| formula | system | theory | remark | result |
|---|---|---|---|---|
| Mn substituting for Co at the Σ9 (221)[1-10] symmetric tilt grain boundary in fluorite CoSi2 | substituting for Co 0.6 Å from the boundary plane, one solute atom per 1.27 nm² | r2SCAN | not checked against measurements; it has split into two defects; the solute relaxes over 1 Å off that site | segregation energy from a substitutional site in bulk CoSi2 (negative if bound) -0.65 eV |
| Mn on an interfacial Si site (coincidence interface, Si-terminated CoSi2(111) / Ru(0001)) | 1 solute per 0.86 nm², 7:13 surface unit cell match, twist angle 5.2°, Ru strain 2% and 2% | PBEsol | not checked against measurements; an idealized interface, with no sites tried inside the Ru | segregation energy from a substitutional site in bulk CoSi2 (negative if bound) (most stable site) 0.07 eV |
| S substituting for Co at the coincidence interface of Si-terminated CoSi2(111) with N-terminated wurtzite AlN(000-1) | one solute atom per 1.10 nm², matched at 9:13 surface cells, rotated by 13.9°, AlN strained by 0.7% and 0.7% | r2SCAN | not checked against measurements; an idealized interface, with no sites tried inside the AlN; the solute relaxes over 1 Å off that site | segregation energy from a substitutional site in bulk CoSi2 (negative if bound) (most stable site) -0.70 eV |
| substitutional Ru on the Co site at the coincidence-site interface of Si-terminated CoSi2(111) and Si-terminated 3C-SiC(111) | 1.10 nm² of interface per solute atom, surface cell ratio 9:13, relative rotation 13.9°, residual SiC strain 1.5% / 1.5% | r2SCAN | not checked against measurements; an idealized interface, with no sites tried inside the SiC | segregation energy from a substitutional site in bulk CoSi2 (negative if bound) (most stable site) -0.78 eV |
| Cu substitution for Si at the Si-terminated CoSi2(111) ∥ bcc Ta(110) CSL interface | substitutional solute on the most compressed Si site, one solute atom per 1.22 nm² of interface, 5:8 surface-cell coincidence, in-plane rotation of 24.7°, in-plane strains of 0.5% and -1.5% in Ta | r2SCAN | not checked against measurements; an idealized interface, with no sites tried inside the Ta | segregation energy from a substitutional site in bulk CoSi2 (negative if bound) -0.42 eV |
| W substituting for Si at the coincidence interface of Si-terminated CoSi2(111) with Ta-terminated WC-type TaN(0001) | substituting on the most open Si site, one solute atom per 0.86 nm², matched at 7:12 surface cells, rotated by 10.9°, TaN strained by -2.2% and -2.2% | r2SCAN | not checked against measurements; an idealized interface, with no sites tried inside the TaN; may depend strongly on the coverage | segregation energy from a substitutional site in bulk CoSi2 (negative if bound) 1.28 eV |